compound & symmetry & method & result \\
\hline
VSb$_4$O$_{12}$ & P1 & r2SCAN+U & single-crystal elastic constant C24 -17.5 GPa; single-crystal elastic constant C25 2.1 GPa; single-crystal elastic constant C26 21.8 GPa; single-crystal elastic constant C34 -18.0 GPa; single-crystal elastic constant C35 4.2 GPa; single-crystal elastic constant C36 -16.2 GPa \\
Rb$_6$VCl$_8$ (rubidium vanadium chloride) & Fm$\bar{3}$m & r2SCAN+U+rVV10 & net magnetization 0.20 μB per atom \\
C$_{14}$H$_{10}$O$_2$ & P$\bar{1}$ & r2SCAN+rVV10 & energy separation between the two highest valence bands 0.12 eV \\
ScZrCo2 & P4/mmm & r2SCAN & ρλ along the worst axis 12.6 ×10⁻¹⁶ Ω m²; current spin polarisation P 61 % \\